Simulation summary

formula	space group	theory	polycrystalline P-wave velocity [km s⁻¹]	S-wave velocity of the polycrystalline material [km s⁻¹]	Debye temperature from elastic wave velocities [K]	experimental value
delta-VN	-	GFN1-xTB (tight binding)	5.844	2.617	434.6	Debye temperature = 420 K (calorimetric)
Cu3Au-type InPt3	-	SevenNet-0 (machine-learned potential)	3.751	1.482	195.9	Debye temperature = 272 K (Cu3Au type, calorimetric, extrapolated to 0 K)
antifluorite PbMg2	-	DFT-r2SCAN	3.910	2.379	261.2	Debye temperature = 244 K (300 K)
cubic BiPbO3	Pm-3m, No. 221	SevenNet-l3i5 (machine-learned potential)	4.257	2.150	280.9	-
Cu	Fm-3m	SevenNet-l3i5 (machine-learned potential)	4.832	2.121	313.2	longitudinal speed of sound = 4.66 km/s (ultrasonic), transverse speed of sound = 2270 m/s (298 K, rolled), Debye temperature = 315 K (fcc, 298 K)
CdZrO3	Pm-3m	DFT-PBEsol	6.425	3.188	445.3	-
cubic LiAu3	Pm-3m, No. 221	PET-OMAD-S (machine-learned potential)	3.337	1.627	217.0	-
trigonal Hg3S2Se	P3m1, No. 156	DFT (LDA)	3.203	1.169	133.5	-